Simulation summary

rev-vdW-DF2 run on trigonal CsRhSe₂ (112̄0) surface (P3̄m1, no. 164), 11.6 Å thick film finished: EA = 2.82 eV
r2SCAN+rVV10 run on monoclinic ZrTiSe₄ (P2/m, no. 10), carbon substituting for selenium (CSe) (next to 1 Ti and 2 Zr), 1 out of 16 finished: substitutional energy = 4.24 eV
PBEsol run on tetragonal Zr₃Mn₂Au (110) surface (P4/mmm, no. 123), 6.7 Å thick film finished: magnetic moment per atom = 0.45 Bohr magnetons per atom
PBEsol run on monoclinic BaPdO₃ (C2/m, no. 12) (remark: doubtful) finished: me* = 1.07 m_e
PBEsol run on hexagonal La₃PdSn₃Ge₂ (101̄0) surface (P6̄2m, no. 189), 13.2 Å thick film finished: vacuum work function = 2.71 eV
PBE0 run on tetragonal Ba₂ZrTiN₄ (P4mm, no. 99), carbon substituting for nitrogen (CN) (next to 1 Zr), 1 out of 16 (remark: doubtful) finished: calculated largest energy gap near the Fermi level = 0.881 eV, net spin magnetic moment per cell = 1 Bohr magnetons
vdW-DF-C09 run on monoclinic MoReS₃Te (Pm, no. 6), antimony substituting for molybdenum (SbMo) (3-fold site), 1 out of 4 (remark: doubtful: it includes the strain energy of another functional's geometry) finished: substitutional energy = 3.64 eV
PBEsol run on KLiS, (100) thin film, about 13 Å thick, with rubidium in place of the outermost potassium finished: calculated Eg^dir = 2.482 eV
HSE06 run on PdPb₂, (100) thin film, about 14 Å thick, with tin in place of the outermost lead finished: calculated band-gap energy = 0.00 eV
PBEsol run on trigonal InAl₃P₂Sb₂ (112̄0) surface (P3m1, no. 156), 6.3 Å thick film finished: VBM depth below vacuum = 5.13 eV
HISS run on Ge₄SSe₃, gallium substituting for germanium (GaGe) (site 3 of 4) in a sheet, 1 out of 16 finished: VBM depth below vacuum = 4.52 eV
r2SCAN run on Ca2MgPt2 (Immm), (100) surface, 6.4 Å film finished: electronic DOS in a window of about ±0.2 eV centered on the Fermi energy = 0.434 states/eV per atom
RPA@r2SCAN run on monoclinic Li₃AlGa₂S₆ (Cm, no. 8) (remark: doubtful: it includes the strain energy of another functional's geometry) finished: heat of formation = -1.24 eV atom⁻¹
SCAN+rVV10 run on Ta3Se4 (P63/m) finished: electronic DOS in a window of about ±0.4 eV centered on the Fermi energy = 0.366 states/eV per atom
rVV10 run on monoclinic Li₂Ba₂ZrS₅ (C2/m, no. 12) (remark: doubtful: it includes the strain energy of another functional's geometry) finished: heat of formation = -1.92 eV atom⁻¹
LDA run on Ti2CuAl3 (P63/mmc) (remark: doubtful: it includes the strain energy of another functional's geometry) finished: heat of formation = -0.40 eV atom⁻¹